Calculated properties

Compound  Case  Functional  Single-atom phosphorus binding energy in the host [eV]  ΔV on adding one P atom [Å³]  Difference in total cell magnetic moment (with minus without one interstitial P atom) [μ_B]
D03 WTa₃  interstitial P  DFT-r2SCAN  -0.97  19.7  0.00